First-principles data

According to PBE, AlGa5N6 (space group Cm) has a hole effective mass (harmonic mean over directions) of 0.452 m_e.
At the LDA level, Sn3S5Se (space group P3m1) (-2.25% biaxial strain in the (0001) plane) shows a hole effective mass (harmonic mean over directions) of 0.481 m_e, a ΔE vs. the undeformed cell of 11.06 meV/atom and a mean biaxial stress (tension positive) of -3.717 GPa.
According to PBE, orthorhombic CaN8Si6 (space group Imm2) has a hole effective mass (harmonic mean over directions) of 1.538 m_e.
According to PBEsol, OII-HfO2 (at a pressure of 4.5 GPa) has a hole effective mass (harmonic mean over directions) of 0.996 m_e.
At the PBE level, monoclinic HfN2OSi (space group P21) shows a hole effective mass (harmonic mean over directions) of 2.852 m_e, a modulus of rigidity (Hill average) of 42.79 GPa, a Young's modulus (Voigt–Reuss–Hill average) of 111.4 GPa, a Poisson's ratio (Hill) of 0.302 and a polycrystalline longitudinal elastic wave velocity v_l of 5.362 km/s.
According to LDA, tetragonal Ag2Cs2Se4Ti (space group P42/mcm) has a hole effective mass (harmonic mean over directions) of 0.459 m_e.
At the LDA level, monoclinic AlB2GaN4 (space group Cm) (-3% (100) biaxial strain, out-of-plane dimension fixed) shows a hole effective mass (harmonic mean over directions) of 0.758 m_e.
At the PBE level, rhombohedral KNbO3 (space group R3m) (+2% biaxial strain in the (0001) plane, other dimensions held) (remark: doubtful) shows a hole effective mass (harmonic mean over directions) of 1.794 m_e.
At the PBE level, spinel CdIn2O4 (space group Fd-3m) (+2.4% (001) biaxial strain, out-of-plane dimension fixed) (remark: doubtful) shows a hole effective mass (harmonic mean over directions) of 1.857 m_e.
According to r²SCAN, N-melilite La2N4O3Si3 has a hole effective mass (harmonic mean over directions) of 1.382 m_e, a modulus of rigidity (Hill average) of 89.26 GPa, a Young's modulus (Voigt–Reuss–Hill average) of 226.5 GPa, an elastic stiffness c11 of 297.5 GPa and an elastic stiffness c12 of 121.4 GPa.
According to PBEsol, CaAl2HfO6 (space group Pmma) (Pmma order with 67% unlike pairs) has a hole effective mass (harmonic mean over directions) of 1.099 m_e and a relative energy vs. Imm2 ordering of 11.14 meV/atom.
According to r²SCAN, monoclinic AlLa2O6Sc (space group C2/m) has a hole effective mass (harmonic mean over directions) of 1.457 m_e.